DFT results

Task: estimate the DFT (LDA) result for C5H8NO3PS (P21/c) (at 4.5 GPa).
Answer: theoretical band gap 2.5 eV

Task: estimate the GLLB-SC result for monoclinic Cd<sub>5</sub>ZnS<sub>5</sub>Se (Cm).
Answer: effective mass of electrons 0.16 m_0

Q: What does rMS-RPBEl give for hexagonal SrTi<sub>2</sub>HfO<sub>6</sub> (P-6m2) (at the lattice parameters of SrAl<sub>2</sub>HfO<sub>6</sub>)?
A: The average DOS within approximately ±0.2 eV of the Fermi level is 0.725 states/eV per atom, the spin polarization around the Fermi energy is 87.71 % and the largest local magnetic moment (spin contribution) is 0.862 μ_B.

Task: estimate the SevenNet-l3i5 (machine-learned potential) result for orthorhombic Cr<sub>5</sub>Si (Cmmm).
Answer: Hill-averaged shear modulus G<sub>H</sub> 54.75 GPa, E<sub>VRH</sub> 150.5 GPa, Poisson's ratio (Voigt–Reuss–Hill average) 0.374, polycrystalline P-wave velocity 6.318 km/s, polycrystalline transverse sound velocity 2.834 km/s and θ<sub>D</sub>^el 419.3 K

Task: estimate the PET-MAD-S 1.6 (machine-learned potential) result for orthorhombic In<sub>3</sub>AlP<sub>3</sub>As (Pmm2) (at the lattice parameters of Ga<sub>3</sub>AlP<sub>3</sub>As).
Answer: bulk modulus 144 GPa

Task: estimate the DFT-r2SCAN result for monoclinic Nb<sub>3</sub>Ni<sub>2</sub>Si<sub>3</sub>Ge (Cm).
Answer: average DOS within approximately ±0.2 eV of the Fermi level 0.481 states/eV per atom

Q: What does DFT-r2SCAN give for orthorhombic Ta<sub>3</sub>NbW<sub>2</sub>Ag<sub>2</sub> (Pmm2) (at a pressure of 6 GPa)?
A: The average DOS within approximately ±0.2 eV of the Fermi level is 0.785 states/eV per atom.

Q: What does EAM (force field) give for Ta4Mo3 (I4mm)?
A: The θ<sub>D</sub>^el is 317.1 K.

Q: What does HSE12s+SOC give for Sr2Ir (I4/mcm)?
A: The volume per atom is 30 Å³ per atom.

Q: What does PET-OMAD-S (machine-learned potential) give for PtAg3 (P63/mmc) (started as Cmcm)?
A: The volume per atom is 18 Å³ per atom.

Q: What does DFT-PBEsol give for NbNi6Si (P4/mmm)?
A: The theoretical density is 8.807 g/cm³, the average nearest-neighbor distance ⟨d<sub>NN</sub>⟩ is 2.470 Å, the length of lattice vector a is 3.568 Å, the c is 7.008 Å and the ⟨d<sub>NN</sub>⟩ (Nb site, 12-fold coordination) is 2.541 Å.

Task: estimate the DFT-PBEsol result for rhombohedral LiTiSe<sub>2</sub> (R-3m).
Answer: total magnetic moment per atom 0.1 μB/atom

Q: What does DFT-HSE06 give for trigonal RhC<sub>6</sub>N<sub>6</sub>H<sub>3</sub> (P-31m)?
A: The volume per atom is 14 Å³ per atom.

Q: What does PET-MAD-S 1.6 (machine-learned potential) give for orthorhombic Fr<sub>3</sub>RbCu<sub>4</sub> (Pmmm) ((001)-plane biaxial strain: -1%)?
A: The volume per atom is 40 Å³ per atom.

Q: What does PET-OMat-S (machine-learned potential) give for Mg4ZrScFe2Rh8 (I4/mmm)?
A: The bulk modulus is 145 GPa.

Q: What does DFT-PBEsol give for tetragonal YCrPd<sub>6</sub> (P4/mmm) (remark: not the ground state)?
A: The theoretical density is 10.48 g/cm³, the average nearest-neighbor distance ⟨d<sub>NN</sub>⟩ is 2.728 Å, the length of lattice vector a is 3.964 Å, the c is 7.864 Å and the ⟨d<sub>NN</sub>⟩ (Pd site, 12-fold coordination) is 2.796 Å.